Computed values

- tetragonal Y5AgSi2 in I4/mcm: r²SCAN cell volume per atom 25.3 Å3/atom
- orthorhombic Y7S in Cmcm: r²SCAN cell volume per atom 29.9 Å3/atom
- triclinic Bi25FeO39 in P1: r2SCAN+U cell volume per atom 16.5 Å3/atom
- tetragonal Ta4W in I4/m: r²SCAN cell volume per atom 17.6 Å3/atom
- orthorhombic Sm3ReO7 in Amm2: r²SCAN cell volume per atom 13.7 Å3/atom
- Eu2CrO3 in Immm: r2SCAN+U cell volume per atom 14.2 Å3/atom
- monoclinic Ba2YbAg5S6 in C2/m: r²SCAN cell volume per atom 23.1 Å3/atom
- rhombohedral AcSb5O12 in R-3m: r²SCAN cell volume per atom 14.7 Å3/atom
- orthorhombic SbAsS3 in Pnma: r2SCAN+rVV10 cell volume per atom 23.7 Å3/atom
- monoclinic Na3Ca2SbS6 in C2/m: r²SCAN cell volume per atom 22.5 Å3/atom
- AgSe3 in I4/mmm: r²SCAN cell volume per atom 21.2 Å3/atom
- Pd6BiSe2 in I4mm: r²SCAN cell volume per atom 18.5 Å3/atom
- tetragonal Y2Pt3CuGe4 in P-4m2: r²SCAN cell volume per atom 18.1 Å3/atom
- orthorhombic ThPu2F11 in Ibam: r2SCAN+U cell volume per atom 18.0 Å3/atom
- trigonal Y3ScC2Te2 in P3m1: r²SCAN cell volume per atom 21.4 Å3/atom
- Co5Pt2 in C2/m: r²SCAN cell volume per atom 12.3 Å3/atom